With r2SCAN+rVV10, we obtain for KAuSb (P6<sub>3</sub>/mmc) a ΔH<sub>f</sub> of -0.40 eV per atom.
Calculations on Na2PtHg (F-43m) with r²SCAN yield a ΔH<sub>f</sub> of -0.24 eV per atom.
Calculations on antifluorite Rb<sub>2</sub>Te (Fm-3m) with GGA-PBE yield a ΔH<sub>f</sub> of -1.01 eV per atom.
Calculations on Na<sub>3</sub>Cr<sub>2</sub>MoO<sub>6</sub> (C2/m) with r²SCAN yield a ΔH<sub>f</sub> of -2.13 eV per atom.
With r²SCAN, we obtain for LuPdIn (P-62m) (no spin) a ΔH<sub>f</sub> of -0.86 eV per atom.
Calculations on titanite (CaTiSiO<sub>5</sub>) (C2/c) with r²SCAN yield a ΔH<sub>f</sub> of -3.32 eV per atom. Experiment gives CaTiSiO5 (P21/c) a formation enthalpy of -2601.4 kJ/mol, or -3.3702 eV/atom (298.15 K).
With r2SCAN+rVV10, we obtain for LiMn4AsTe3 (Pmmn) a ΔH<sub>f</sub> of -0.54 eV per atom.
With r²SCAN, we obtain for Ti<sub>4</sub>SnB<sub>4</sub>S (R3m) a ΔH<sub>f</sub> of -1.01 eV per atom.
With r²SCAN, we obtain for KPO<sub>2</sub>F<sub>2</sub> (P-4) a ΔH<sub>f</sub> of -2.65 eV per atom.
With r2SCAN+rVV10, we obtain for ordered BiGa<sub>0.5</sub>Al<sub>0.5</sub>O<sub>3</sub> (Pm) a ΔH<sub>f</sub> of -2.03 eV per atom.
Calculations on RbRu2O5F (I-4m2) with r²SCAN yield a ΔH<sub>f</sub> of -1.46 eV per atom.
With r2SCAN+U, we obtain for LiMnVO<sub>5</sub> (P-6) a ΔH<sub>f</sub> of -2.15 eV per atom.